orthorhombic Ta3B4 (space group Immm)
functional: DFT-PBEsol
mean density of states in a window of roughly ±0.2 eV centred on EF: 0.260 states/eV per atom

monoclinic WCrSi4 (100) surface (space group C2/m), 15.3 Å film
functional: DFT (LDA)
remark: doubtful
mean density of states in a window of roughly ±0.2 eV centred on EF: 0.435 states/eV per atom

hexagonal ZrWN2 (11-20) surface (space group P-6m2), 7.3 Å film
functional: DFT-PBE
mean density of states in a window of roughly ±0.2 eV centred on EF: 0.315 states/eV per atom

tetragonal tin monophosphide (110) surface, 8.1 Å film
functional: DFT-PBEsol
remark: doubtful
mean density of states in a window of roughly ±0.2 eV centred on EF: 0.564 states/eV per atom

tetragonal iridium oxide (100) surface (space group P4_2/mnm), 11.2 Å film
functional: DFT-PBEsol
mean density of states in a window of roughly ±0.2 eV centred on EF: 0.794 states/eV per atom

ferrite (iron), (001) face, 5.7 Å film
functional: DFT-PBE
mean density of states in a window of roughly ±0.2 eV centred on EF: 1.355 states/eV per atom
spin polarization around the Fermi energy: -67.70 %
largest local magnetic moment (spin contribution): 2.917 μ_B

ZrTiGe2 (space group Amm2), (010) surface, 3.9 Å film
functional: DFT-PBE
mean density of states in a window of roughly ±0.2 eV centred on EF: 1.261 states/eV per atom

B33 ZrNi (001) surface, 6.0 Å film
functional: DFT-PBE
mean density of states in a window of roughly ±0.2 eV centred on EF: 1.107 states/eV per atom

monoclinic Hf2TiMoC4 (010) surface (space group C2/m), 4.7 Å film
functional: DFT-PBEsol
mean density of states in a window of roughly ±0.2 eV centred on EF: 0.529 states/eV per atom

Fe2Co, (010)-oriented film, about 8 Å thick ({110} on the underlying cubic axes)
functional: DFT (r2SCAN)
mean density of states in a window of roughly ±0.2 eV centred on EF: 0.570 states/eV per atom
spin polarization around the Fermi energy: -56.03 %
largest local magnetic moment (spin contribution): 2.956 μ_B

CoCuSi2, (010)-oriented film, about 11 Å thick (on the ordered crystal's own axes), with Li for the outermost Cu
functional: DFT-PBEsol
mean density of states in a window of roughly ±0.2 eV centred on EF: 0.408 states/eV per atom

rhombohedral tantalum disulfide (space group R-3m), free-standing 2D crystal, 1 layer
functional: RPBE
mean density of states in a window of roughly ±0.2 eV centred on EF: 0.492 states/eV per atom

TiSi (space group Cmmm), (100) surface, 3.6 Å film
functional: DFT (LDA)
remark: doubtful
mean density of states in a window of roughly ±0.2 eV centred on EF: 1.003 states/eV per atom

hexagonal close-packed nickel (0001) surface, 11.9 Å film
functional: WC
mean density of states in a window of roughly ±0.2 eV centred on EF: 1.907 states/eV per atom
spin polarization around the Fermi energy: -82.04 %
largest local magnetic moment (spin contribution): 0.698 μ_B

tetragonal RuNiAl2 (110) surface (space group P4/mmm), 6.3 Å film
functional: DFT (LDA)
mean density of states in a window of roughly ±0.2 eV centred on EF: 0.490 states/eV per atom

cubic AuSn2 (111) surface (space group Fm-3m), 7.7 Å film
functional: DFT (LDA)
mean density of states in a window of roughly ±0.2 eV centred on EF: 0.448 states/eV per atom

Ni3Sn2 (space group Pnma), (001) surface, 12.3 Å film
functional: DFT (r2SCAN)
mean density of states in a window of roughly ±0.2 eV centred on EF: 0.598 states/eV per atom

rhombohedral Al2PAs (11-20) surface (space group R-3m), 5.5 Å film
functional: RPBE
mean density of states in a window of roughly ±0.2 eV centred on EF: 0.559 states/eV per atom

MoGeSi (space group Pmn21), (100) surface, 5.1 Å film
functional: DFT (LDA)
mean density of states in a window of roughly ±0.2 eV centred on EF: 0.641 states/eV per atom

MnTe2 (space group Fd-3m), (001) surface, 5.5 Å film
functional: DFT-PBE
remark: doubtful
mean density of states in a window of roughly ±0.2 eV centred on EF: 0.562 states/eV per atom

hcp gold (0001) surface (space group P6_3/mmc), 9.6 Å film
functional: DFT-PBEsol
remark: doubtful
mean density of states in a window of roughly ±0.2 eV centred on EF: 0.298 states/eV per atom

TiMoN2 (space group P-6m2), (11-20) surface, 4.3 Å film
functional: DFT-PBEsol
mean density of states in a window of roughly ±0.2 eV centred on EF: 0.864 states/eV per atom

Au3In, (100)-oriented film, about 7 Å thick, with Cd for the outermost Au
functional: DFT-PBE
remark: doubtful
mean density of states in a window of roughly ±0.2 eV centred on EF: 0.260 states/eV per atom

3C-silver (111) surface, 7.2 Å film
functional: DFT (LDA)
remark: doubtful
mean density of states in a window of roughly ±0.2 eV centred on EF: 0.313 states/eV per atom